DFT results

BaO8SnV2 (P-3, trigonal), absolute temperature 300 K by DFT (r2SCAN) → phonon thermal conductivity along the a axis 1.4 W m⁻¹ K⁻¹, κph ∥ b 1.4 W m⁻¹ K⁻¹, κL along c 0.95 W m⁻¹ K⁻¹
LuNaS2 (R-3m, rhombohedral) by DFT (r2SCAN) → Na RMS displacement per axis at 298 K 0.126 Å, Lu RMS displacement per axis at 298 K 0.083 Å, S RMS displacement per axis at 298 K 0.086 Å
CrSe3Sn (P21/m, monoclinic), absolute temperature 300 K by r²SCAN+rVV10 → cubic anharmonic force as a percentage of the harmonic force at classical thermal displacements 19, percentage contribution of four-phonon processes to the scattering of heat-carrying phonons 9, Wigner coherence term as a percentage of total κL 2
AlCu2GaSe4 (I-4, tetragonal) by DFT (r2SCAN) → largest longitudinal piezoelectric stress constant 0.04 C/m², longitudinal d_max 0.5 pC/N, largest shear piezoelectric modulus d 1.0 pC/N, absolute value of the hydrostatic piezoelectric modulus dh 0.0 pC/N, max. longitudinal piezo voltage constant g 5.7 mV m/N, maximum thickness-mode electromechanical coupling coefficient k_t² 0.0 %
Cd2SSe (P-4m2, tetragonal) by HSE06 + spin-orbit coupling → relaxation-time-normalized electrical conductivity of the undoped crystal parallel to the a axis at 900 K 0.00015 ×10¹⁸ per Ω m s, intrinsic electrical conductivity in the c direction divided by the relaxation time at 900 K 0.00015 ×10¹⁸ per Ω m s
La2O2(O2) (C2/m), electrons by r²SCAN + spin-orbit coupling → Seebeck coefficient α for a doping density of 1e+18/cm³ at 600 K -674 uV/K, Seebeck coefficient α for a doping density of 1e+19/cm³ at 600 K -476 uV/K, Seebeck coefficient α for a doping density of 1e+20/cm³ at 600 K -283 uV/K, Seebeck coefficient α for a doping density of 1e+21/cm³ at 600 K -116 uV/K
CrGaMgS4 (Imma, orthorhombic) by DFT (r2SCAN) → Mg RMS displacement per axis at 298 K 0.093 Å, Ga RMS displacement per axis at 298 K 0.096 Å, Cr RMS displacement per axis at 298 K 0.078 Å, S RMS displacement per axis at 298 K 0.085 Å
O4SiSm2Te (Pbcm, orthorhombic), absolute temperature 300 K by DFT (r2SCAN) → a-axis κph within one 100 nm crystallite 2.1 W m⁻¹ K⁻¹, lattice thermal conductivity along the b axis within a single 100 nm grain 2.6 W m⁻¹ K⁻¹, c-axis κph within one 100 nm crystallite 1.7 W m⁻¹ K⁻¹